Calculations on the Al (111)–MgF2 (110) interface with r2SCAN+rVV10 yield a spacing of 2.29 Å. With r2SCAN+rVV10, we obtain for Sb(0001) on TaN(110) (rock salt structure) a spacing of 2.46 Å. Calculations on the TiAl (101)–Y2SiO5 (001) interface with r2SCAN+rVV10 yield a spacing of 1.41 Å. With r2SCAN+rVV10, we obtain for the Ru (0001)–CeO2 (110) interface a spacing of 1.91 Å. With r2SCAN+rVV10, we obtain for Pb(001) on C(111) (diamond structure) a spacing of 2.95 Å. With r2SCAN+rVV10, we obtain for Ir(001) on HfO2(001) (baddeleyite structure) a spacing of 1.49 Å. Calculations on Na(110) on YF3(001) (β-YF3 structure) with r2SCAN+rVV10 yield a spacing of 1.74 Å. Calculations on the Pt (111)–tetragonal zirconia-structured HfO2 (101) interface with r2SCAN+rVV10 yield a spacing of 2.05 Å. With r2SCAN+rVV10, we obtain for Sb(0001) on Ti2N(111) (anti-rutile structure) a spacing of 2.23 Å. Calculations on Au(001) on Pb-ended PbTiO3(100) (tetragonal perovskite structure) with r2SCAN+rVV10 yield a spacing of 2.65 Å. Calculations on Rh(001) on NbN(110) (rock salt structure) with r2SCAN+rVV10 yield a spacing of 1.91 Å. Calculations on the Ni (001)–rock salt-structured TaN (001) interface with r2SCAN+rVV10 yield a spacing of 2.01 Å. With r2SCAN+rVV10, we obtain for Cu(111) on Ga2O3(100) (β-gallia structure) a spacing of 2.35 Å. Calculations on Al(001) on ZrC(001) (rock salt structure) with r2SCAN+rVV10 yield a spacing of 2.30 Å. Calculations on Zr(0001) on BaF2(110) (fluorite structure) with r2SCAN+rVV10 yield a spacing of 2.38 Å. Calculations on the Y (0001)–ZnTiO3 (10−14) interface with r2SCAN+rVV10 yield a spacing of 1.15 Å. With r2SCAN+rVV10, we obtain for NiAl(110) on Na2O(110) (antifluorite structure) a spacing of 2.19 Å. Calculations on the Li (110)–MoSi2 (001) interface with r2SCAN+rVV10 yield a spacing of 1.74 Å. With r2SCAN+rVV10, we obtain for the Co (0001)–AlF3 (11−20) interface a spacing of 2.56 Å. Calculations on the Ce (111)–LiCl (110) interface with r2SCAN+rVV10 yield a spacing of 2.66 Å. Calculations on the Ag (001)–MgWO4 (−111) interface with r2SCAN+rVV10 yield a spacing of 1.75 Å. With r2SCAN+rVV10, we obtain for the Pt3Sn (111)–TiC (001) interface a spacing of 2.13 Å. With r2SCAN+rVV10, we obtain for Ag(111) on CdF2(111) (fluorite structure) a spacing of 2.34 Å. With r2SCAN+rVV10, we obtain for the Rh (111)–V2O5 (001) interface a spacing of 1.90 Å.